Simulation summary

Compound & Symmetry & lab value & Method & Remark & Result \\
\hline
orthorhombic CaNiPt & Imma & - & DFT (r2SCAN) & metallic, and in good metals electrons carry most of the heat & ratio of bulk to shear moduli (K/G) 2.28; longitudinal wave velocity 4.55 km s⁻¹; shear sound velocity 2.40 km s⁻¹; v$_m$ 2.68 km s⁻¹; Debye temperature T$_D$ 312 K; glass limit of κ$_{lat}$ 0.79 W/mK \\
monoclinic Tl$_2$Pu$_2$HfSe$_6$ & C2/m & - & r2SCAN+rVV10 & - & minimum Hf–Se interatomic distance 2.69 Å; minimum Pu–Se interatomic distance 2.90 Å; minimum Tl–Se interatomic distance 3.23 Å \\
BaCu(PO4)Cl & P212121 & - & r2SCAN+U & - & net magnetization 0.00 μB per atom \\
triclinic C$_{14}$H$_{10}$FNO$_2$ & P$\bar{1}$ & - & r2SCAN+rVV10 & - & mean atomic volume 9.2 Å^3/atom \\
C16H16CuN4O8 & P-1 & - & r2SCAN+rVV10 & - & ΔE$_{hull}$ 219 meV/atom; cohesive energy (E$_{coh}$) 4.98 eV/atom; mass per unit volume 1.87 g/cm³ \\
monoclinic RbBaVSe$_4$ & P2$_1$/m & - & r2SCAN+rVV10 & - & conduction-band effective mass 2.60 mₑ \\
orthorhombic Mn$_2$O$_3$F & Cmcm & - & r2SCAN+U & - & ⟨q$_{Bader}$⟩(Mn) 1.99 e; ⟨q$_{Bader}$⟩(O) -1.08 e; ⟨q$_{Bader}$⟩(F) -0.75 e \\
orthorhombic Am(BH$_4$)$_2$ & Fdd2 & - & DFT (r2SCAN) & - & V$_{zz}$ at the B nucleus -0.42 ×10²¹ V/m²; (V$_{xx}$ − V$_{yy}$)/V$_{zz}$ at the B site 0.68; magnitude of C$_Q$(B) 0.413 MHz; B NQR frequency ν$_{NQR}$ (highest line) 0.222 MHz \\
monoclinic K$_3$CaPu$_2$O$_6$ & C2/m & - & r2SCAN+U & - & potassium 3p occupation number per atom 5.9; normalized first moment of the occupied K 3p projected density of states about E$_F$ -15.02 eV; plutonium 6d occupation number per atom 1.4; normalized first moment of the occupied Pu 6d projected density of states about E$_F$ -4.54 eV; plutonium 5f occupation number per atom 5.0; normalized first moment of the occupied Pu 5f projected density of states about E$_F$ -1.84 eV \\
KAcCr2O8 & P-3m1 & - & DFT (r2SCAN) & - & ΔE$_f$ -2.38 eV/atom \\
monoclinic AgSbAsO$_6$ & C2/c & - & DFT (r2SCAN) & - & ratio of bulk to shear moduli (K/G) 2.26; longitudinal wave velocity 5.41 km s⁻¹; shear sound velocity 2.85 km s⁻¹; v$_m$ 3.19 km s⁻¹; Debye temperature T$_D$ 415 K; glass limit of κ$_{lat}$ 1.2 W/mK \\
monoclinic MnGaF$_5$ & C2/c & MnGaF5 (β, orthorhombic): density 4.12 g/cm³ (297 K) & r2SCAN+U & - & shear modulus G 36.1 GPa; elastic modulus 95.1 GPa; Poisson's coefficient ν 0.32; mass per unit volume 4.08 g/cm³; K 86.6 GPa; universal anisotropy index A^U 3.1 \\